Calculated properties

Bi2 O13 P4 in C2/c / HSE06 / calculated Eg (direct) 6.39 eV
Rb2HgSnTe4 in I-42m / HSE06 / calculated Eg (direct) 1.58 eV
O10 Sr4 Zr3 in Pbca / HSE06 / calculated Eg (direct) 5.36 eV / calculated Eg (with SOC) 5.30 eV
Nd2S3 in Pnma / HSE06+D3 (remark: 4f levels left out) / calculated Eg (direct) 1.39 eV / calculated Eg (with SOC) 1.32 eV [experimental value: Nd2S3 (phase not stated): band gap = 2.7 eV; Nd2S3 (γ, Th3P4-defect structure, I-43d): band gap = 2.5 eV]